Computed values

We ran r²SCAN on BaCuP$_{2}$O$_{7}$ (P-1) (for T = 600 K) and found that its frequency ω at which the normalized cumulative κ$_{L}$ of 100 nm grains reaches 50% is 61 1/cm and its frequency ω at which the normalized cumulative κ$_{L}$ of 100 nm grains reaches 90% is 561 1/cm.
When CuAlGeTe$_{4}$ (I-4) (for T = 600 K) is calculated with r2SCAN+rVV10, the frequency ω at which the normalized cumulative κ$_{L}$ of 100 nm grains reaches 50% is 40 1/cm and the frequency ω at which the normalized cumulative κ$_{L}$ of 100 nm grains reaches 90% is 72 1/cm.
When rubidium nickel trichloride (P6$_{3}$/mmc) (for T = 300 K) is calculated with r2SCAN+U, the frequency ω at which the normalized cumulative κ$_{L}$ of 100 nm grains reaches 50% is 100 1/cm and the frequency ω at which the normalized cumulative κ$_{L}$ of 100 nm grains reaches 90% is 199 1/cm.
We ran r²SCAN on DyVO4 (I41/a) (at 600 K) and found that its frequency ω at which the normalized cumulative κ$_{L}$ of 100 nm grains reaches 50% is 80 1/cm and its frequency ω at which the normalized cumulative κ$_{L}$ of 100 nm grains reaches 90% is 341 1/cm.
When I10 Os1 Tb6 (No. 2) (at 600 K) is calculated with r2SCAN+rVV10, the frequency ω at which the normalized cumulative κ$_{L}$ of 100 nm grains reaches 50% is 21 1/cm and the frequency ω at which the normalized cumulative κ$_{L}$ of 100 nm grains reaches 90% is 61 1/cm.
We ran r²SCAN on perovskite caesium calcium hydride (for T = 300 K) and found that its frequency ω at which the normalized cumulative κ$_{L}$ of 100 nm grains reaches 50% is 143 1/cm and its frequency ω at which the normalized cumulative κ$_{L}$ of 100 nm grains reaches 90% is 173 1/cm.
When sigma-phase Ta$_{2}$Al (for T = 300 K) is calculated with r²SCAN, the frequency ω at which the normalized cumulative κ$_{L}$ of 100 nm grains reaches 50% is 85 1/cm and the frequency ω at which the normalized cumulative κ$_{L}$ of 100 nm grains reaches 90% is 163 1/cm.
When Sr$_{6}$MnIn(BO$_{3}$)$_{6}$ (P-1) (for T = 600 K) is calculated with r2SCAN+U, the frequency ω at which the normalized cumulative κ$_{L}$ of 100 nm grains reaches 50% is 59 1/cm and the frequency ω at which the normalized cumulative κ$_{L}$ of 100 nm grains reaches 90% is 162 1/cm.
When LaYV$_{2}$O$_{8}$ (I-4m2) (for T = 300 K) is calculated with r²SCAN, the frequency ω at which the normalized cumulative κ$_{L}$ of 100 nm grains reaches 50% is 71 1/cm and the frequency ω at which the normalized cumulative κ$_{L}$ of 100 nm grains reaches 90% is 190 1/cm.
We ran r2SCAN+rVV10 on K$_{2}$CaMgSb$_{2}$ (P-4m2) (for T = 300 K) and found that its frequency ω at which the normalized cumulative κ$_{L}$ of 100 nm grains reaches 50% is 48 1/cm and its frequency ω at which the normalized cumulative κ$_{L}$ of 100 nm grains reaches 90% is 123 1/cm.
When CuZn$_{2}$AlTe$_{4}$ (I-42m) (for T = 300 K) is calculated with r2SCAN+rVV10, the frequency ω at which the normalized cumulative κ$_{L}$ of 100 nm grains reaches 50% is 48 1/cm and the frequency ω at which the normalized cumulative κ$_{L}$ of 100 nm grains reaches 90% is 97 1/cm.
When SnP2N4 (Cmm2) (at 300 K) is calculated with r²SCAN, the frequency ω at which the normalized cumulative κ$_{L}$ of 100 nm grains reaches 50% is 70 1/cm and the frequency ω at which the normalized cumulative κ$_{L}$ of 100 nm grains reaches 90% is 367 1/cm.